With MACE-MPA-0 (machine-learned potential), we obtain for Ba2KO6Br [No. 225] a lowest Γ-point phonon frequency excluding acoustic modes (imaginary reported as negative) of 28.87 cm^-1.
Calculations on Ni8Ir [No. 139] with HSE06 yield a near-Fermi-level density of states (DOS, window half-width ≈ 0.2 eV) of 0.204 states/eV per atom, a spin polarization near the Fermi level of -2.34 % and a max. atomic spin moment ms of 1.110 μB.
Calculations on VTiHf2O8 [No. 47] with PBEsol yield a spin polarization near the Fermi level of 95.18 %, a max. atomic spin moment ms of 0.959 μB and an energy relative to the Imm2 ordering of 14.33 meV/atom.
Calculations on GaCuSi2O6 [No. 146] with BLYP yield a formation enthalpy of -1.98 eV/atom.